Computed values

r²SCAN gives monoclinic Na₂LiTaO₄ (space group Cm, monoclinic) an average distance from Li to its 6 nearest neighbors of 2.350 angstrom and an average distance from Na to its 6 nearest neighbors of 2.363 angstrom.